compound  space group  system  theory  remark  result
Ta₂WVS₈  Imm2, no. 44  neutral Vac_S (site 2 of 4), 24-atom cell  r²SCAN+D3(BJ)  -  average outward breathing displacement of the defect's nearest neighbours 0.115 Å; largest atomic shift in the host crystal 0.445 Å
AgCu2Al4  I4mm  (100) surface, 6.9 Å film  PET-MAD-S 1.6 (machine-learned potential)  doubtful: the cell's symmetry or starting geometry may have kept it from a lower structure  surface formation energy 1.29 J m⁻²